* Pt (Fm-3m), Ge on Pt's site at the 1/2⟨110⟩ 60° dislocation, Burgers vector 1/2⟨110⟩, line along ⟨110⟩, glide plane (111), one defect per 8.3 Å of line: DFT (PBEsol) nearest-neighbor distance of Ge in the bulk 2.74 Å, net charge on the germanium atom from Löwdin population analysis, in the bulk -0.36 e
* tungsten (W) (Im-3m), Ge substituting for W at a ⟨100⟩ edge dislocation, dislocation with b = ⟨100⟩ lying along ⟨011⟩ in the (011) slip plane, defect–image distance 8.9 Å along the line: DFT (PBEsol) nearest-neighbor distance of Ge at the dislocation core 2.52 Å, net charge of Ge at the dislocation core from Löwdin population analysis -0.44 e, distance of the lowest-energy site from the dislocation core centre 1.6 Å, excess Voronoi cell volume at its preferred segregation site in the solute-free core -5.7 %
* boron arsenide (BAs) (F-43m), substitutional Ge on the B site at the As-core 30° Shockley partial, Burgers vector 1/6⟨112⟩, line along ⟨110⟩, glide plane (111), core structure: glide set, with its core atoms paired along the line, one defect per 13.5 Å of line: r2SCAN meta-GGA dNN(Ge) at the dislocation core, q = -1 2.30 Å, Löwdin charge on Ge at the dislocation core in charge state -1 0.15 e, distance r from the core center, most stable site, charge state -1 1.6 Å, percentage excess in Voronoi volume, in the pristine core, at its preferred site in charge state -1 -0.2 %